Simulation summary

Pb2Sn2HgS5 (lead tin mercury sulfide) [No. 8], ordering with Cm symmetry, 62% of pairs unlike by LDA (remark: doubtful: it includes the strain energy of another functional's geometry) -> relative energy vs. the Cm ordering with 14% heteroatomic pairs 5.486 meV/atom